Calculated properties

Compound & Symmetry & Functional & Mass per unit volume [g/cm^3] & E$_{hull}$ (compound itself excluded from the hull) [meV atom⁻¹] & Electronic DOS g(E$_{F}$) [per eV per atom] \\
\hline
Ir$_{2}$Bi$_{5}$O$_{12}$ & C2/m & DFT-PBEsol & 9.88 & 29 & 0.31 \\